DFT results

r²SCAN+rVV10 predicts that the (02-21) surface of Ag3Au3Ge10P12 (R3m) has a surface formation energy of 0.80 J m-2.